Simulation summary

When AuSr$_2$As (space group Fm-3m, no. 225) is calculated with r2SCAN, the mean atomic volume is 27.6 A^3/atom.
When chalcopyrite lithium indium telluride (space group I-42d, no. 122) ((110) biaxial strain, ε = +1.6%) is calculated with PET-OMat-S (machine-learned potential), the mean atomic volume is 34.8 A^3/atom.